## anatase HfO2(001) slab, d_slab = 13.2 Å
PBEsol results
remark: doubtful: it includes the strain energy of another functional's geometry
γ_surf: 1.40 J/m^2